Calculated properties

We ran DFT-PBEsol on Sb substituting for Bi (8-fold site) in CuHf2Bi3 (P-4m2) (1 in 12) and found that its ΔE_sub is -0.66 eV. We ran DFT-PBEsol on a (001)-oriented film of Ti2Nb (approx. thickness 13 Å, Zr instead of the outermost Ti) and found that its electronic DOS in a window of about ±0.2 eV centered on the Fermi energy is 1.557 states/eV per atom. We ran r²SCAN+SOC on boron on the carbon site (site 2 of 2) in Hf4Ti2Al3C3 (#15) (substituted fraction x = 1/6) (remark: doubtful: it includes the strain energy of another functional's geometry) and found that its ΔE_sub is 1.45 eV. We ran r²SCAN+SOC on the (110) facet of Mg4Ag5Zn (#123) (4.6 Å thick) and found that its work function φ is 3.90 eV.